First-principles data

Ca2BaI4Br2 [C2] / r2SCAN / maximum zone-centre phonon frequency ω_max of the modelled cell: 196.1 cm-1 / excess enthalpy over a mechanical mixture of P-31m BaCa2Br6 and P-31m BaCa2I6: 2.288 meV/atom
RbAsF4 [C2] / r2SCAN / maximum zone-centre phonon frequency ω_max of the modelled cell: 647.2 cm-1